Computed values

At the HSE06 ΔSCF on r2SCAN+rVV10 geometries level, a Si atom (in Cl3Si; bonded to 3 Cl, and to Hf of the surface) of the adsorbed product of the step SiCl3* → SiCl2* + Cl* (earlier: Si2Cl6 dissociates at its bond to SiCl3; SiCl3 = trichlorosilyl) on bare monoclinic HfO2(-111) (coverage 0.76 per nm²) (remark: its lab check passed, but had no case like this; the product may have lower forms) shows a Si 2p3/2 core-level binding energy (CLBE, from the surface's pre-adsorption vacuum level, aligned to one measured peak) of 106.97 eV.

At the PBEsol ΔSCF on r2SCAN+rVV10 geometries level, a Si atom (in CH3Si; bonded to C, and to 4 Mo of the surface) of reacted SiMeCl3 (split into CH3Si (on Mo) and 3 × Cl (on Mo)) on bare Mo(110) (coverage 0.89 per nm²) (remark: its lab check passed, but had no case like this; other products may be lower) shows a Si 2p3/2 binding energy (referenced to the Fermi level, calibrated to one measured line) of 98.97 eV.

At the PBEsol ΔSCF on r2SCAN+rVV10 geometries level, a surface Si atom (bonded to 3 Si, and to C of the adsorbate; 1.0 Å below the adsorbate-free surface's top heavy atom) beside intact adsorbed aniline on bare Si(111), with adatoms and rest atoms (2×2) (coverage 0.65 per nm²) (remark: the real surface's full reconstruction is left out) shows a Si 2p3/2 core-level binding energy (CLBE, from the surface's pre-adsorption vacuum level, aligned to one measured peak) of 104.37 eV and a Si 2p3/2 core-level shift with respect to the substrate line of 0.15 eV.

According to PBEsol ΔSCF on r2SCAN+rVV10 geometries, a surface Si atom (bonded to 3 O, and to F of the adsorbate; level with the adsorbate-free surface's top heavy atom) beside adsorbed atomic F on amorphous SiO2 with 4.1 OH per nm² (coverage 0.69 per nm²) (remark: its lab check passed, but had no case like this; one small patch, and a learned potential made the glass; the surface is metastable, as it has a lower form; a bond of the surface opens) has a Si 2p3/2 core-level binding energy (CLBE, from the surface's pre-adsorption vacuum level, aligned to one measured peak) of 109.29 eV and a Si 2p3/2 core-level shift with respect to the substrate line of 0.71 eV.